Computed values

tetragonal Ge1 Nd1 Ti1(001) surface [P4/nmm] | r2SCAN meta-GGA (remark: on (001), next to Ge and Nd) | r²SCAN barrier height E$_b$ for dissociative chemisorption of gaseous H$_2$ 0.252 eV | transition-state energy E$_{TS}$ for dissociative adsorption of H$_2$ (r²SCAN) 0.25 eV
tetragonal Ba15 Hf16 O48 Sn1 [I4mm] | r2SCAN0 | calculated band gap 5.54 eV
Y6Se5S [C2/m] | r2SCAN meta-GGA | mass per unit volume 5.64 g/cm³ | energy relative to the most stable decomposition products -3 meV atom⁻¹ | crystal binding energy relative to isolated atoms 5.42 eV/atom | density of states at the Fermi level 0.30 per eV per atom
trigonal Cu8 Mg3 Zr1 [P3m1] | r2SCAN meta-GGA | ΔH$_f$ -0.14 eV/atom